{"compound": "α-cristobalite SiO₂(101) surface with 2.4 OSi(CH3)3 and 2.4 OH groups per nm²", "system": "reacted RuO4 (turned into CH3O4Ru (with CH3 from the slab, on Si)), adsorbed at an areal density of 0.61/nm²", "method": "r²SCAN on r²SCAN+rVV10 geometries", "remark": "one of several forms of this termination; other products may be lower", "shift of the vacuum level by the adsorbate (relative to the adsorbate-free surface) [eV]": 0.03}